First-principles data

tungsten oxide (WO₂) [#136] / r2SCAN+U / shear modulus of elasticity 99 GPa / E-modulus 264 GPa
iron indium vanadium oxide (Fe₂In₃VO₉) [#186] / r2SCAN+U / shear modulus of elasticity 72 GPa / E-modulus 191 GPa
K₄Mg₂OsTaO₆F₆ [#156] / r2SCAN+rVV10 / shear modulus of elasticity 48 GPa / E-modulus 122 GPa
P₄S₁₀ [#9] / r2SCAN+D4 / shear modulus of elasticity 3 GPa / E-modulus 8 GPa
MnFe₆In₃GaTiO₁₈ [#7] / r2SCAN+U / shear modulus of elasticity 73 GPa / E-modulus 194 GPa
Re₂BrCl₇ [#13] / r2SCAN+rVV10 / shear modulus of elasticity 12 GPa / E-modulus 30 GPa
Ta-Fe-Ru compound TaFe₃Ru₄ [#187] / DFT-r2SCAN / shear modulus of elasticity 83 GPa / E-modulus 221 GPa
Mn2MoO4 [Fd-3m] / r2SCAN+U / shear modulus of elasticity 46 GPa / E-modulus 126 GPa